Simulation summary

With DFT-PBE, we obtain for BaK2Se4Ti (No. 70) a calculated density of 3.54 g/cm^3 and an atomisation energy per atom of 3.83 eV per atom.
With DFT-r2SCAN, we obtain for V2CH (P3m1) a mean atomic volume of 8.7 A^3/atom.
With DD-r2SCANH with spin-orbit coupling, we obtain for Cu2LuS4Sc (No. 6) a calculated band gap Eg of 1.97 eV.
Calculations on GdInMg (No. 189) with DFT-r2SCAN yield a shear modulus G of 41 GPa and a modulus of elasticity of 99 GPa.
With r2SCAN+U, we obtain for BrCl3VZn (No. 26) a mean atomic volume of 25.0 A^3/atom.
Calculations on In4Ir2PtSr (No. 123) with DFT-r2SCAN yield a bulk modulus B0 of 106 GPa.
Calculations on Br6Fe4O3 (No. 160) with DFT-PBE yield a mean atomic volume of 39.7 A^3/atom.
Calculations on AlBMg3N4 (No. 10) with DFT-HSE06 yield a calculated min. direct gap of 3.70 eV.
Calculations on CaLi2Pb (No. 225) with DFT-r2SCAN yield a shear modulus G of 27.3 GPa and a modulus of elasticity of 64 GPa.
Calculations on CuFeSSe (No. 21) with DFT-r2SCAN yield a largest atom-resolved magnetic moment of 3.14 Bohr magnetons, a μ0M of 0.00 T and an energetic preference for ferromagnetism over the lowest-lying alternative ordering of -450 meV per magnetic atom.
Calculations on HIrO2 (No. 160) with DFT-r2SCAN yield an E_f of -0.77 eV per atom.
With DFT-r2SCAN, we obtain for Fe2NiS6Sn (No. 164) a total magnetic moment per atom of 0.00 μB/atom.
Calculations on Na5MgGeSb (P-6m2) with HSE06 with spin-orbit coupling yield a calculated band gap Eg of 0.11 eV.
With DFT-r2SCAN, we obtain for NaInTeSe (P63/mmc) an E_f of -0.82 eV per atom.
Calculations on GaLiMg4O6 (No. 151) with the Bethe-Salpeter equation (on r2SCAN's bands) yield a BSE binding energy of the lowest singlet exciton of 0.479 eV, an energy offset ΔE of the lowest optically bright exciton from the lowest singlet state of 0.000 meV, a splitting between the lowest singlet and the first non-dark singlet of 0.000 meV, a first bright exciton's total oscillator strength of 0.95 per nm³ and an oscillator strength f of the lowest-energy bright exciton, maximized over light polarization of 2.9 per nm³.
With DFT-r2SCAN, we obtain for MgMn2Ti3O8 (R-3m) an E_f of -2.86 eV per atom.
With DFT-r2SCAN, we obtain for KSi2BO6 (P1) a r2SCAN electronic dielectric constant of 2.41.
With DFT-PBE, we obtain for B2NdRe (No. 62) (remark: 4f levels left out) a calculated band gap Eg of 0.00 eV.
Calculations on CaY2O4 (Pbam) with a learned potential, on a structure that the potential relaxed and DFT didn't yield an equilibrium volume V0 from ML force field relaxation only (no DFT relaxation) of 13.66 A^3/atom, a formation energy from a machine-learning potential on its own relaxed structure without DFT relaxation of -3.666 eV per atom and a MLIP energy above competing phases (MLIP-relaxed structure, no DFT relaxation) of 127 meV/atom.
Calculations on Se2TlY (No. 166) (gap: HSE06, wavelength: 589, thickness: 500) with an independent-particle absorption spectrum (r2SCAN+rVV10, shifted to HSE06's gap) yield a calculated absorption onset relative to the band gap of 1.11 eV, a polarization-dependent absorption edge shift of 0.05 eV, an abs. coeff. (589 nm) of 0.00 per μm and a photovoltaic efficiency limit for an absorber thickness of 500 nm of 3.9 %.
With DFT-r2SCAN, we obtain for Rb6Fe2O5 (Cm) a largest atom-resolved magnetic moment of 3.13 Bohr magnetons, a μ0M of 0.00 T and an energetic preference for ferromagnetism over the lowest-lying alternative ordering of -96 meV per magnetic atom.
Calculations on CsZnF3 (Pm-3m) (compare: structure) with PBEsol against the same structure yield an E − E_ref (PBEsol, ref: lower-energy structure in the trial report) of 37 meV/atom.
Calculations on ScNbRh2 (Fm-3m) with DFT-PBE yield a total magnetic moment per atom of 0.00 μB/atom.
Calculations on Mg3ZnS4 (P63mc) with r2SCANh yield a mean atomic volume of 21.9 A^3/atom.